{"compound": "ISSb", "space_group": "Pnma", "system": "Se at the I position (SeI), 1/8 substitution", "method": "r2SCAN+rVV10", "net magnetic moment of the simulation cell (spin only) [μB]": 1, "max. atomic spin moment m_s [μB]": 0.366}
{"compound": "HSeY", "space_group": "P-6m2", "system": "Zr at the Y position (ZrY), at a (0001) biaxial strain of +0.5% (ordered structure's axes), site fraction 1/8", "method": "TPSS", "remark": "doubtful", "net magnetic moment of the simulation cell (spin only) [μB]": 0.001, "max. atomic spin moment m_s [μB]": 0.000}
{"compound": "GaInO3", "space_group": "R3c", "system": "neutral Ga vacancy (VGa), 40-atom simulation cell", "method": "DFT (LDA)", "net magnetic moment of the simulation cell (spin only) [μB]": 3, "max. atomic spin moment m_s [μB]": 0.415}
{"compound": "FeMnNi", "space_group": "I4mm", "system": "neutral Ni-on-Mn antisite defect (NiMn), 54-atom simulation cell", "method": "DFT-PBE", "remark": "doubtful", "net magnetic moment of the simulation cell (spin only) [μB]": 0.345}